Calculated properties

Formula & Space group & System & Functional & Remark & Specific surface energy [J/m^2] \\
\hline
O$_{16}$Te$_7$Zn$_2$ & C2, no. 5 & (10$\bar{1}$) surface plane & r2SCAN & - & 0.31 \\
VSi2 & Ccce & (001) surface & r2SCAN & - & 2.21 \\
CuGd$_3$O$_6$ & P$\bar{1}$, no. 2 & (1$\bar{1}$0) surface plane & r2SCAN+U & - & 0.90 \\
ZnZr2WO8 & P-1 & (110) surface & r2SCAN & - & 0.82 \\
WMo2Tc & Fm-3m & (331) surface & r2SCAN & - & 3.16 \\
CsGe2Br5 & P1 & (01-1) surface & r2SCAN+rVV10 & - & 0.19 \\
In$_3$Li$_2$Sn$_3$ & I$\bar{4}$m2, no. 119 & (101) surface plane & r2SCAN & - & 0.59 \\
Pt$_2$Rh & P$\bar{3}$m1, no. 164 & (0001) surface plane & r2SCAN+D3 & - & 1.98 \\
C$_{10}$MgSi$_{10}$ & R3m, no. 160 & (11$\bar{2}$3) surface plane & r2SCAN & may be polar & 2.98 \\
AsCs$_2$RbTe$_3$ & C2/c, no. 15 & (201) surface plane & r2SCAN+rVV10 & - & 0.30 \\
N$_4$Ta$_3$W & P$\bar{6}$m2, no. 187 & (21$\bar{3}$0) surface plane & r2SCAN & - & 2.48 \\
BrClNa$_2$Rb$_2$Sb$_2$Sn$_2$ & R3m, no. 160 & (10$\bar{1}$4) surface plane & r2SCAN+rVV10 & may be polar & 0.41 \\
BeSb$_2$Si & I$\bar{4}$2d, no. 122 & (101) surface plane & r2SCAN+rVV10 & - & 0.95 \\
Co$_2$FeNi & P4/mmm, no. 123 & (221) surface plane & r2SCAN & - & 2.59 \\
Ba$_4$P$_2$Pd & I$\bar{4}$2d, no. 122 & (001) surface plane & r2SCAN+rVV10 & - & 0.75 \\
CaFeCoB6 & Imm2 & (121) surface & r2SCAN & - & 1.92 \\
Ag$_2$CuSbTe$_4$ & I$\bar{4}$2m, no. 121 & (102) surface plane & r2SCAN+rVV10 & - & 0.34 \\
Cu$_2$Se (copper(I) selenide) & Pca2$_1$, no. 29 & (100) surface plane & r2SCAN+rVV10 & - & 0.68 \\
half-Heusler HfCoBi & F-43m & (110) surface, no spin & r2SCAN & - & 1.63 \\
Mg$_{13}$Se$_{14}$Zn & P3m1, no. 156 & (10$\bar{1}$9) surface plane & r2SCAN+rVV10 & - & 0.53 \\
CaGeN$_3$NaSr & C2/m, no. 12 & (001) surface plane & r2SCAN & perhaps lowered by a distortion & 0.86 \\
Ca$_2$Pd$_2$Sn & C2/c, no. 15 & (101) surface plane & r2SCAN & - & 0.83 \\
Ge3SiS8 & Cc & (112) surface & r2SCAN+rVV10 & may be polar & 0.53 \\
AlO$_6$RhSr$_2$ & P6$_3$mc, no. 186 & (21$\bar{3}$0) surface plane & r2SCAN & - & 1.07 \\